crystal	system	functional	remark	result
α-quartz SiO2(0001) with 9.7 geminal silanols per nm²	etch step (*O)SiF3 + HCl(g) + H2O(g) → *OH + H2O(g) + SiClF3(g) (HCl breaking the last Si-O back bond, with H2O as the proton's relay; once the site has reacted with 1 HF), 1.44 nm² cell	rev-vdW-DF2//r2SCAN+rVV10	r2SCAN+rVV10 missed its lab check on barriers	barrier height relative to the separated reactants 0.30 eV; backward activation energy Ea,b (adsorbed products as reference) 1.00 eV
a-Al2O3 with an OH site density of 7.2 sites/nm²	reaction O-[C3H9Si]* + MoO2Cl2 → O-MoO2Cl* + [C3H9Si]Cl at a full inhibitor layer of chlorotrimethylsilane (bound by SiMe3Cl + H* → SiC3H9* + HCl; 2.7 per nm²), less one molecule per cell,, 1.11 nm² supercell	optB88-vdW//r2SCAN+rVV10	not checked against measurements; one patch of a glass that a learned potential made; the slab has a lower form	TS energy relative to separated reactants 0.11 eV; activation barrier relative to the adsorbed state 1.28 eV; reaction energy from the separated reactants to the adsorbed products -0.73 eV; ΔE, separated reactants → separated products -0.06 eV
a-HfO2 with an OH site density of 6.7 sites/nm²	reaction O-[C5H13O2Si]* + Hf(MeCp)2Me(OMe) → O-Hf(MeCp)2(OMe)* + [C5H13O2Si]Me* (Hf(MeCp)2Me(OMe) = methoxo(methyl)bis(methylcyclopentadienyl)hafnium) at a full inhibitor layer of trimethoxy(propyl)silane (bound by Si(nPr)(OMe)3 + H* → SiC5H13O2* + CH4O; 2.5 per nm²), less one molecule per cell,, 1.19 nm² supercell	r2SCAN+rVV10	not checked against measurements; a spectator ligand has slipped on or left its metal; an unconfirmed saddle; one patch of a glass that a learned potential made	TS energy relative to separated reactants 1.00 eV; activation barrier relative to the adsorbed state 2.11 eV
bare Ru(0001)	reaction HfCp(NMe2)3 → Hf(C5H5)(NMe2)2* + NMe2* (HfCp(NMe2)3 = (cyclopentadienyl)tris(dimethylamido)hafnium) at a full inhibitor layer of benzaldehyde (bound by benzaldehyde → C7H5O* + ½ H2; 2.5 per nm²), less one molecule per cell,, 1.57 nm² cell	rev-vdW-DF2//r2SCAN+rVV10	not checked against measurements	TS energy relative to separated reactants 1.00 eV; activation barrier relative to the adsorbed state 1.99 eV; change in transition-state energy on inhibition, inhibited minus uninhibited, most favourable site on each surface 2.78 eV; reaction energy from the separated reactants to the adsorbed products 0.48 eV
a-Si3N4 slab terminated by NH2 (4.3 nm⁻²) and NH (4.3 nm⁻²)	reaction [C5H7O2]* + Hf(MeCp)2Me(OMe) → Me* + [C5H7O2]Hf(MeCp)2(OMe) (Hf(MeCp)2Me(OMe) = methoxo(methyl)bis(methylcyclopentadienyl)hafnium) at a full inhibitor layer of acetylacetone (enol) (bound by Hacac + NH2* → C5H7O2* + NH3; 3.4 per nm²), less one molecule per cell,, 1.16 nm² supercell	optB88-vdW//r2SCAN+rVV10	not checked against measurements; a higher saddle may lie on the way; an unconfirmed saddle; its edge-sharing tetrahedra may be unusually reactive; one patch of a glass that a learned potential made; the slab has a lower form	TS energy relative to separated reactants 2.21 eV; activation barrier relative to the adsorbed state 3.41 eV
bare W(110) slab	reaction Hf(NMe2)4 → C8H23HfN4* + H* (by C-H scission; Hf(NMe2)4 = tetrakis(dimethylamido)hafnium) at a full inhibitor layer of C6H6 (bound by C6H6 → C6H5* + ½ H2; 2.7 per nm²), less one molecule per cell,, 1.48 nm² supercell	rev-vdW-DF2//r2SCAN+rVV10	not checked against measurements	TS energy relative to separated reactants -0.39 eV; activation barrier relative to the adsorbed state 0.51 eV; change in transition-state energy on inhibition, inhibited minus uninhibited, most favourable site on each surface 2.65 eV; reaction energy from the separated reactants to the adsorbed products -1.60 eV
hydroxylated monoclinic ZrO2(-111), with 4.5 bridging OH per nm²	reaction HfI4 → HfI3* + I*, 1.33 nm² cell	HSE06-D3(BJ)//r2SCAN+rVV10	r2SCAN+rVV10 missed its lab check on barriers	TS energy relative to separated reactants -3.66 eV
a-WO3 surface (4.1 OH nm⁻²) representing the native oxide of tungsten	reaction [C4H12NSi]H* + Ru(EtCp)2 → [C4H12NSi]Ru(EtCp)* + EtCpH (Ru(EtCp)2 = bis(ethylcyclopentadienyl)ruthenium) at a full inhibitor layer of bis(dimethylamino)dimethylsilane (bound by SiMe2(NMe2)2 + 2 H* → SiC4H13N* + C2H7N; 2.0 per nm²), 1.46 nm² supercell	optB88-vdW//r2SCAN+rVV10	not checked against measurements; a structure isn't fully relaxed; from a constrained structure, not a true saddle; one patch of a glass that a learned potential made	TS energy relative to separated reactants 3.68 eV; activation barrier relative to the adsorbed state 4.72 eV
pristine (100) surface of TiN	reaction Ru(tmm)(CO)3 → Ru(tmm)(CO)2* + CO* (Ru(tmm)(CO)3 = tricarbonyl(trimethylenemethane)ruthenium) at a full inhibitor layer of HCOOH (bound by HCOOH → CHO2* + ½ H2; 5.6 per nm²), less one molecule per cell,, 1.78 nm² supercell	optB88-vdW//r2SCAN+rVV10	not checked against measurements; from a constrained structure, not a true saddle; its electronic state is in doubt; the top may be a constrained point on the way into the layer	TS energy relative to separated reactants 0.34 eV; activation barrier relative to the adsorbed state 1.43 eV; change in transition-state energy on inhibition, inhibited minus uninhibited, most favourable site on each surface 0.91 eV